Calculated properties

When ordered SnSe₁.₅Te₀.₅ (space group R3m, rhombohedral) is calculated with LDA, the computed band gap E_g is 0.00 eV.

When Nb5W4Co (space group P4/mmm) (+3% biaxial strain in the (100) plane, other dimensions held) is calculated with HSE (remark: not the ground state; doubtful), the DOS within ~0.2 eV of E_F is 0.530 states/eV per atom, the E(ε) − E(0) is 47.08 meV/atom and the average in-plane normal stress (+ tensile, − compressive) is 14.20 GPa.

When Ni2CuSn (space group Amm2) is calculated with SCAN, the DOS within ~0.2 eV of E_F is 0.605 states/eV per atom.

When FePSe₄ (space group C2/m, monoclinic) is calculated with rev-vdW-DF2, the DOS within ~0.2 eV of E_F is 0.455 states/eV per atom, the spin polarization P close to the Fermi level is -62.99 % and the largest on-site spin moment is 0.945 Bohr magnetons.